{"formula": "amorphous ternary oxide containing indium and zinc in a mole ratio of 2 to 1", "case": "In atom (bonded to 6 O; 3.83 Å from the defect) at an O vacancy (charge +2; the missing O was bonded to 1 In and 3 Zn; nearest metals Zn at 1.9 Å, Zn at 2.3 Å, Zn at 2.4 Å, In at 2.5 Å and In at 3.3 Å)", "xc": "LAK on r2SCAN geometries", "remark": "such values missed their lab check, which had only other elements; a learned potential made the glass; the sign means little, as η is near 1", "quadrupole coupling C_Q of ¹¹⁵In [MHz]": -290}
{"formula": "amorphous In-Zn oxide (In:Zn = 1:2)", "case": "In atom (bonded to 5 O and 1 H; to 6 O without the defect; 2.37 Å from the defect) at an O vacancy with one H 2.5 Å away (charge -1; as H on metal; the missing O was bonded to 1 In and 3 Zn; the metals nearest to the vacant site are In at 1.6 Å, Zn at 1.8 Å, Zn at 1.8 Å, Zn at 2.1 Å and In at 3.4 Å)", "xc": "r2SCAN", "remark": "such values missed their lab check, which had only other elements; a learned potential made the glass; it may ionize in a larger cell; metals trap two of the electrons, and in HSE06 such forms are almost never as stable as charge +1", "quadrupole coupling C_Q of ¹¹⁵In [MHz]": 280, "field-gradient asymmetry η": 0.29}
{"formula": "amorphous In-Ga-Zn-O (In:Ga:Zn = 10:1:1)", "case": "In atom (bonded to 5 O at 2.10 to 2.32 Å), defect-free quenched configuration #5", "xc": "r2SCAN with semicore states", "remark": "such values missed their lab check, which had only other elements; a learned potential made the glass", "quadrupole coupling C_Q of ¹¹⁵In [MHz]": 68}
{"formula": "amorphous In-Ga-Zn-O (In:Ga:Zn = 2:3:1)", "case": "In atom (bonded to 4 O; to 5 O without the defect; 2.62 Å from the defect) at an O vacancy holding two H (charge +2; as one H on metal and a hydroxyl; the missing O was bonded to 1 In and 2 Ga; nearest metals Ga at 1.8 Å, In at 2.2 Å, Ga at 2.5 Å, Ga at 3.4 Å and Ga at 3.8 Å)", "xc": "r2SCAN", "remark": "such values missed their lab check, which had only other elements; a learned potential made the glass", "quadrupole coupling C_Q of ¹¹⁵In [MHz]": 440, "field-gradient asymmetry η": 0.73}
{"formula": "amorphous In-Ga-Zn-O (In:Ga:Zn = 5:1:3)", "case": "In atom (bonded to 5 O at 2.08 to 2.22 Å), defect-free quenched configuration #6", "xc": "LAK on r2SCAN geometries", "remark": "such values missed their lab check, which had only other elements; a learned potential made the glass", "quadrupole coupling C_Q of ¹¹⁵In [MHz]": 104}
{"formula": "amorphous In-Ga-Zn-O (In:Ga:Zn = 3:2:1)", "case": "In atom (bonded to 6 O; 3.35 Å from the defect) at interstitial H (charge +1; as a hydroxyl; nearest metals Zn at 2.4 Å, Ga at 2.5 Å, Zn at 2.5 Å, In at 2.9 Å and In at 3.1 Å)", "xc": "r2SCAN", "remark": "such values missed their lab check, which had only other elements; a learned potential made the glass", "quadrupole coupling C_Q of ¹¹⁵In [MHz]": 117, "field-gradient asymmetry η": 0.41}
{"formula": "amorphous In-Zn oxide (In:Zn = 5:1)", "case": "In atom (bonded to 6 O; 3.99 Å from the defect) at an O vacancy with one H 4.1 Å away (charge +1; as H on metal; the missing O was bonded to 4 In; the metals nearest to the vacant site are In at 2.2 Å, In at 2.3 Å, In at 2.5 Å, In at 2.7 Å and Zn at 2.9 Å)", "xc": "r2SCAN", "remark": "such values missed their lab check, which had only other elements; a learned potential made the glass", "quadrupole coupling C_Q of ¹¹⁵In [MHz]": -103, "field-gradient asymmetry η": 0.85}
{"formula": "amorphous In-Ga-Zn-O (In:Ga:Zn = 4:1:1)", "case": "In atom (bonded to 6 O; 3.10 Å from the defect) at an O vacancy holding two H (charge +2; as one H on metal and a hydroxyl; the missing O was bonded to 3 In; nearest metals In at 2.1 Å, In at 2.1 Å, In at 2.2 Å, In at 3.0 Å and In at 3.5 Å)", "xc": "LAK on r2SCAN geometries", "remark": "such values missed their lab check, which had only other elements; a learned potential made the glass; the structure isn't a minimum in HSE06", "quadrupole coupling C_Q of ¹¹⁵In [MHz]": 112}
{"formula": "amorphous ternary oxide containing indium and gallium in a mole ratio of 2 to 1", "case": "In atom (bonded to 5 O; 2.95 Å from the defect) at an O vacancy (charge 0; the missing O was bonded to 1 In and 2 Ga; nearest metals Ga at 1.7 Å, Ga at 2.0 Å, In at 2.4 Å, In at 2.9 Å and Ga at 3.7 Å)", "xc": "r2SCAN", "remark": "such values missed their lab check, which had only other elements; a learned potential made the glass; it may ionize in a larger cell; the sign means little, as η is near 1", "quadrupole coupling C_Q of ¹¹⁵In [MHz]": 241, "field-gradient asymmetry η": 0.96}
{"formula": "amorphous In-Zn oxide (In:Zn = 1:1)", "case": "In atom (bonded to 5 O at 2.06 to 2.17 Å), defect-free, quenched sample 7", "xc": "LAK on r2SCAN geometries", "remark": "such values missed their lab check, which had only other elements; a learned potential made the glass", "quadrupole coupling C_Q of ¹¹⁵In [MHz]": -229}
{"formula": "amorphous InGaZnO4 generated with a cooling rate of 3 K/ps", "case": "In atom (with a share of the trapped electrons; neighbours O at 2.22, 2.27, 2.34 and 2.39 Å; H at 2.12 Å; nearest metal In at 2.84 Å; 1.73 Å from the defect) at an O vacancy holding one H (charge -1; as H on metal; the missing O was bonded to 2 In and 2 Zn; nearest metals In at 1.7 Å, Zn at 1.9 Å, In at 2.1 Å, Zn at 2.4 Å and Ga at 3.4 Å)", "xc": "r2SCAN", "remark": "such values missed their lab check, which had only other elements; a learned potential made the glass; it may ionize in a larger cell; metals trap two of the electrons, and in HSE06 such forms are almost never as stable as charge +1; the sign means little, as η is near 1", "quadrupole coupling C_Q of ¹¹⁵In [MHz]": -194, "field-gradient asymmetry η": 0.92}
{"formula": "In2O3 with an amorphous structure", "case": "In atom (bonded to 6 O at 2.14 to 2.19 Å), defect-free quenched configuration #7", "xc": "LAK on r2SCAN geometries", "remark": "such values missed their lab check, which had only other elements; a learned potential made the glass", "quadrupole coupling C_Q of ¹¹⁵In [MHz]": 85}
{"formula": "amorphous In-Ga-Zn-O (In:Ga:Zn = 1:4:1)", "case": "In atom (bonded to 5 O at 2.04 to 2.22 Å), defect-free quenched configuration #3", "xc": "r2SCAN with semicore states", "remark": "such values missed their lab check, which had only other elements; a learned potential made the glass", "quadrupole coupling C_Q of ¹¹⁵In [MHz]": 146}
{"formula": "amorphous In-Ga-Zn-O (In:Ga:Zn = 3:1:1)", "case": "In atom (bonded to 5 O at 2.10 to 2.26 Å), defect-free quenched configuration #6", "xc": "LAK on r2SCAN geometries", "remark": "such values missed their lab check, which had only other elements; a learned potential made the glass", "quadrupole coupling C_Q of ¹¹⁵In [MHz]": 297}
{"formula": "amorphous ternary oxide containing indium and gallium in a mole ratio of 1 to 1", "case": "In atom (bonded to 4 O at 2.05 to 2.13 Å), defect-free quenched configuration #5", "xc": "LAK on r2SCAN geometries", "remark": "such values missed their lab check, which had only other elements; a learned potential made the glass", "quadrupole coupling C_Q of ¹¹⁵In [MHz]": 222}
{"formula": "amorphous In-Ga oxide (In:Ga = 3:1)", "case": "In atom (bonded to 5 O; to 6 O without the defect; 2.61 Å from the defect) at an O vacancy (charge +2; the missing O was bonded to 2 In and 2 Ga; nearest metals Ga at 2.3 Å, In at 2.3 Å, Ga at 2.4 Å, In at 2.6 Å and Ga at 3.4 Å)", "xc": "HSE06 on r2SCAN geometries", "remark": "such values missed their lab check, which had only other elements; a learned potential made the glass; includes a lasting rearrangement of the glass", "quadrupole coupling C_Q of ¹¹⁵In [MHz]": -249}